Computed values

* modified-fluorite O2Ru, (110) face, 3.4 Å thick film: DFT-PBEsol work function 5.22 eV [experiment: O2Ru (P42/mnm): work function = 5 eV (approximate, electrode)]
* O4TaW (Cmmm), Br dopant on an O site (next to 2 Ta and 1 W), Br doping level: 3.12%: r2SCAN+rVV10 (remark: doubtful: the cell isn't fully relaxed) density of states within about 0.4 eV of the Fermi level 0.402 states/eV per atom